We ran hybrid DFT (HSE06) on a neutral vacant tellurium site (site 3 of 6) in WMo3S2Te6 (Cm, #8) (supercell size: 24 atoms, reference: pure elements) (remark: doubtful: it includes the strain energy of another functional's geometry) and found that its formation energy is 3.04 eV.

We ran DFT (LDA) on Ga2Al6N7P (P3m1, #156) and found that its N(E) within ~0.4 eV of EF is 0.065 states/eV per atom.

We ran PBEsol+DMFT on CoCu6 (R-3) and found that its largest long-lived d-shell local moment in the paramagnetic state is 1.100 μB, its maximum equal-time d-shell moment is 1.629 μB and its quasi-particle mass in units of the bare band mass is 2.817.

When Sb2H8IBr (P4mm, #99) is calculated with LAK (remark: doubtful), the conduction-band effective mass is 0.64 m0.

We ran DFT-PBEsol on Na2ScSbSe3S (Pm, #6) and found that its volume per atom is 23.3 Å3/atom.

When a (100) slab of Cd2HgS2Te (I-4m2, #119) (10.8 Å thick film) is calculated with sX-LDA, the EA is 4.63 eV.

When sodium tetraiodoaluminate (I-4, #82) is calculated with hybrid DFT (HSE06), the computed largest energy gap near the Fermi level is 4.809 eV and the computed highest occupied to lowest unoccupied eigenvalue gap is 4.809 eV.

When La4YIn5 (P4/mmm) is calculated with r²SCAN+SOC (remark: doubtful: it includes the strain energy of another functional's geometry), the ΔEf is -0.65 eV per atom.

We ran BEEF-vdW on Mg2NiO4 (Cmmm) and found that its ΔEf is -1.98 eV per atom.

We ran PBEsol+DMFT on Co2Pt2Rh3 (Cm) and found that its largest long-lived d-shell local moment in the paramagnetic state is 1.016 μB, its maximum equal-time d-shell moment is 1.724 μB and its quasi-particle mass in units of the bare band mass is 1.876.

We ran r²SCAN+SOC on a strontium-for-titanium substitution in C11b Ti2Pd (1/18 substitution) (remark: doubtful: it includes the strain energy of another functional's geometry) and found that its substitution energy is 3.28 eV.

When CsRbCa2H6 (Fm-3m) is calculated with DFT (LDA), the K0 is 29 GPa.

When NbRu5 intermetallic (Cmmm, #65) is calculated with WC, the computed Eg is 0.00 eV.

When Hf2TeSeH2I2 (Pm, #6) is calculated with SCAN+rVV10 (remark: doubtful: it includes the strain energy of another functional's geometry), the ΔE_mix vs. R3m HfTeHI and R3m HfSeHI is 3.466 meV per atom.

We ran DFT-PBEsol on a neutral nickel-on-cobalt antisite defect in CoNi intermetallic (P-3m1, #164) (36-atom simulation cell) and found that its N(E) within ~0.4 eV of EF is 1.096 states/eV per atom, its spin polarization P close to the Fermi level is -63.82 %, its net μ_spin per cell is 40.1 μB and its maximum local spin moment is 1.690 μB.

When a silver-for-copper substitution in Nb5Cu4Si4 (niobium copper silicide) (I4/m, #87) (1/12 substitution) is calculated with DFT (LDA), the N(E) within ~0.4 eV of EF is 0.350 states/eV per atom.

When a (10-10) slab of SrLaIn intermetallic (P63/mmc, #194) (9.7 Å thick film) is calculated with mBEEF (remark: doubtful: it includes the strain energy of another functional's geometry), the γ_surf is 0.97 J m-2.

We ran HSE12s on a film with its surfaces parallel to the (001) planes of indium(I) selenide (t ≈ 9 Å, outermost In atoms replaced with Tl) and found that its N(E) within ~0.2 eV of EF is 0.187 states/eV per atom.

We ran hybrid DFT (HSE06) on the (11-20) surface of HgZnSSe (R3m) (6.0 Å film) and found that its ionization potential is 6.26 eV.

We ran DFT-PBEsol on Sc8In2AlGa (Imm2) and found that its volume per atom is 21.3 Å3/atom.

We ran r²SCAN+D3(BJ) on HfZrSSe3 (P2/m) and found that its computed largest energy gap near the Fermi level is 0.577 eV and its computed highest occupied to lowest unoccupied eigenvalue gap is 0.577 eV.

When a neutral vacant barium site in KBaSb (potassium barium antimonide) (P31m, #157) (27-atom simulation cell) is calculated with hybrid DFT (HSE06) (remark: doubtful: the moment doesn't fit the electron count, so bands are partly filled on this k-mesh), the computed largest energy gap near the Fermi level is 1.096 eV, the computed highest occupied to lowest unoccupied eigenvalue gap is 0.000 eV, the net μ_spin per cell is 1.508 μB and the maximum local spin moment is 0.377 μB.

We ran DFT-PBEsol on the (10-10) surface of Y3NiAl3Ge2 (P-62m) (17.9 Å film) and found that its γ_surf is 1.27 J m-2.

When a sulfur-for-selenium substitution in CaLaSe2 (calcium lanthanum selenide) (I41/amd, #141) (1/16 substitution) is calculated with PET-OMat-S (machine-learned potential), the substitution energy is -0.24 eV.